compound, symmetry, system, theory, calculated smallest direct gap [eV]
NiGaCrO4, "Imma, no. 74", -, r²SCAN+U, 2.67
GeSb2Se5, "P21/c, no. 14", nonmagnetic calculation, r²SCAN+rVV10, 0.63